DFT results

r²SCAN+rVV10 run on orthorhombic NbS2Cl2 (Cmce, #64), temperature: 300 finished: vdW-corrected r2SCAN phonon thermal conductivity κ_ph in the direction of best heat conduction at 300 K = 11.7 W/m·K, direction-averaged phonon thermal conductivity of the isotopically pure crystal at 300 K from the Boltzmann transport equation with r2SCAN = 7.04 W/m·K, four-phonon (4ph) share of scattering among the phonons responsible for heat transport at 300 K from the Peierls–Boltzmann equation in r2SCAN = 5 %, phonon mean free path at which the normalized cumulative κ_L reaches 0.5 (BTE with r2SCAN, T = 300 K) = 55.7 nm
r²SCAN+rVV10 run on rhombohedral TbOBr (R-3m, #166), temperature: 300 finished: vdW-corrected r2SCAN phonon thermal conductivity κ_ph in the direction of best heat conduction at 300 K = 17.5 W/m·K, direction-averaged phonon thermal conductivity of the isotopically pure crystal at 300 K from the Boltzmann transport equation with r2SCAN = 12.48 W/m·K, four-phonon (4ph) share of scattering among the phonons responsible for heat transport at 300 K from the Peierls–Boltzmann equation in r2SCAN = 7 %, phonon mean free path at which the normalized cumulative κ_L reaches 0.5 (BTE with r2SCAN, T = 300 K) = 53.5 nm
r²SCAN+rVV10 run on monoclinic IrTeI (C2/m, #12), temperature: 300 finished: vdW-corrected r2SCAN phonon thermal conductivity κ_ph in the direction of best heat conduction at 300 K = 16.6 W/m·K, maximum-to-minimum directional phonon thermal conductivity ratio at 300 K from vdW-corrected r²SCAN = 13.1, direction-averaged phonon thermal conductivity of the isotopically pure crystal at 300 K from the Boltzmann transport equation with r2SCAN = 10.31 W/m·K, mean relative phonon linewidth at 300 K (dispersion-corrected r2SCAN) = 0.5 %, four-phonon (4ph) share of scattering among the phonons responsible for heat transport at 300 K from the Peierls–Boltzmann equation in r2SCAN = 5 %, phonon mean free path at which the normalized cumulative κ_L reaches 0.5 (BTE with r2SCAN, T = 300 K) = 57.6 nm
r²SCAN+rVV10 run on Tm2PtO2Se2Cl2 (P-3m1), temperature: 300 finished: vdW-corrected r2SCAN phonon thermal conductivity κ_ph in the direction of best heat conduction at 300 K = 39.4 W/m·K, direction-averaged phonon thermal conductivity of the isotopically pure crystal at 300 K from the Boltzmann transport equation with r2SCAN = 27.80 W/m·K, four-phonon (4ph) share of scattering among the phonons responsible for heat transport at 300 K from the Peierls–Boltzmann equation in r2SCAN = 5 %, phonon mean free path at which the normalized cumulative κ_L reaches 0.5 (BTE with r2SCAN, T = 300 K) = 126.1 nm, r2SCAN phonon thermal conductivity in the a direction at 300 K from Boltzmann transport theory = 39.37 W/m·K, phonon thermal conductivity along b at 300 K from r²SCAN Boltzmann transport calculations = 39.37 W/m·K
r²SCAN+rVV10 run on rhombohedral TmOCl (R-3m, #166), temperature: 300 finished: vdW-corrected r2SCAN phonon thermal conductivity κ_ph in the direction of best heat conduction at 300 K = 19.9 W/m·K, direction-averaged phonon thermal conductivity of the isotopically pure crystal at 300 K from the Boltzmann transport equation with r2SCAN = 13.85 W/m·K, four-phonon (4ph) share of scattering among the phonons responsible for heat transport at 300 K from the Peierls–Boltzmann equation in r2SCAN = 4 %, phonon mean free path at which the normalized cumulative κ_L reaches 0.5 (BTE with r2SCAN, T = 300 K) = 44.5 nm, r2SCAN phonon thermal conductivity in the a direction at 300 K from Boltzmann transport theory = 19.87 W/m·K, phonon thermal conductivity along b at 300 K from r²SCAN Boltzmann transport calculations = 19.87 W/m·K